MgZnSeS (space group R3m), F on Se's site / hybrid DFT (HSE06) / (-/+) defect level above the top of the valence band: 2.42 eV / (-/+) defect level below the bottom of the conduction band: 0.60 eV